DFT results

Sr₂Cu₄AsSb₃ (P4̄m2) was studied in HSE06, where its electronic density of states near the Fermi level (within about 0.4 eV) equals 0.251 states/eV per atom.
TaVFe (Imma) was studied in PET-OMat-S (machine-learned potential), where its cell volume per atom equals 13.9 Å³/atom.
Within SOGGA, a (112̄0)-oriented surface of Co-Ni-Cu compound Co₄NiCu (P3m1) (6.1-Å-thick slab) (remark: doubtful: it includes the strain energy of another functional's geometry) is found to have a specific surface energy of 2.89 J/m2.
the calcium magnesium sulfide Ca₃MgS₄ (Cmmm) was studied in MACE-MPA-0 (machine-learned potential), where its arithmetic mean of the Voigt and Reuss shear moduli equals 39.22 GPa, its isotropic Young's modulus in the Voigt–Reuss–Hill (VRH) scheme equals 96.47 GPa, its Hill-averaged Poisson ratio equals 0.230, its longitudinal sound velocity vl (polycrystalline) equals 6.590 km s⁻¹, its transverse elastic wave velocity in the polycrystal equals 3.903 km s⁻¹ and its θD^el equals 459.4 K.
Within PBEsol, a (112̄0)-oriented surface of BeZn₂Se₂Te (P3m1) (4.0-Å-thick slab) is found to have a computed minimum direct band gap of 2.685 eV.
Nb on the Ti site in titanium tantalum aluminum carbide TiTa₅Al₂C₄ (P3m1) (substituted fraction x = 1/4) was studied in r2SCAN, where its substitutional energy equals 0.49 eV.
In2Se (P21/m) was studied in PBEsol, where its computed band gap equals 0.00 eV.
Within PBEsol, Nb2Mo3 (R-3m) is found to have an electronic density of states near the Fermi level (within about 0.4 eV) of 0.570 states/eV per atom.
Within AM05, CdHgZn₆Te₃Se₅ (Cm) (remark: doubtful: it includes the strain energy of another functional's geometry) is found to have an enthalpy of formation of -0.38 eV atom⁻¹.
Within SG4, a (112̄0)-oriented surface of Ti-Cu-Al compound TiCu₂Al₄ (R3m) (5.6-Å-thick slab) is found to have an E_vac − EF of 3.96 eV.
the Fe-Co-Ni compound Fe₂CoNi₄ (R3m) was studied in PBEsol, where its enthalpy of formation equals 0.01 eV atom⁻¹.
Pb on the Al site (site 3 of 3) in Cu-Al compound CuAl₅ (P3̄m1) (substituted fraction x = 1/20) was studied in LDA (remark: doubtful: it includes the strain energy of another functional's geometry), where its substitutional energy equals 1.54 eV.
Within PET-OMat-S (machine-learned potential), a (110)-oriented surface of Ba-Zn compound BaZn (Pm3̄m) (22.6-Å-thick slab) is found to have a specific surface energy of 0.32 J/m2.
Within r2SCAN, Pt4Au5 (I4/mmm) is found to have an electronic density of states near the Fermi level (within about 0.2 eV) of 0.691 states/eV per atom.
Within vdW-DF3-opt2, a (100)-oriented surface of cadmium mercury zinc telluride CdHg₂Zn₂Te₅ (I4̄m2) (6.7-Å-thick slab) is found to have a computed band gap of 0.89 eV.
In on the Sn site in Y-Sn-Bi compound Y₄SnBi₂ (I4̄2d) (substituted fraction x = 1/4) was studied in r2SCAN, where its lattice parameter a equals 9.329 Å, its cell parameter along the c axis equals 9.413 Å, its mean dopant-site bond length (CN = 8) equals 3.214 Å and its ΔV/V (per-atom volumes) equals 0.173 %.
A (112̄0)-oriented surface of magnesium cadmium zinc selenide MgCd₂Zn₂Se₅ (R3m) (4.1-Å-thick slab) was studied in r2SCAN, where its specific surface energy equals 0.33 J/m2.
Within r2SCAN, MgNi4Al8 (C2/m) is found to have a lattice parameter a of 9.833 Å, a b-axis lattice constant of 8.445 Å and a cell parameter along the c axis of 5.036 Å.
Within LDA, Ge on the B site in a sheet of AgBSe₂ (substituted fraction x = 1/8) (remark: doubtful) is found to have an E_vac − EF of 5.07 eV.
A neutral Sb vacancy in a sheet of MgSb2F8 (33-atom cell) was studied in r2SCAN, where its net spin magnetisation per cell equals 1 Bohr magnetons and its largest single-site spin moment (m_max) equals 0.493 Bohr magnetons.
the Cr-Mn-Ni compound CrMn₂Ni (Fm3̄m) was studied in PBEsol (remark: doubtful), where its enthalpy of formation equals 0.06 eV atom⁻¹.
Within PBEsol, Cl substituting for Se (3-fold site) in LaCuSe2 (P21/c) (1 in 16) is found to have a substitutional energy of 0.28 eV.
In₂Ga₄Te₃S₃ (Cm) was studied in rVV10, where its cell volume per atom equals 27.9 Å³/atom.
Experimentally, undoped ZnS0.5Te0.5 (alloy) has a band gap of 2.36 eV. Within HSE06, P on the S site (site 1 of 2) in Zn₂STe (R3m) (substituted fraction x = 1/8) is found to have a computed width of the largest electronic gap close to EF of 1.500 eV and a computed E_gap (HOMO-LUMO) of 0.000 eV.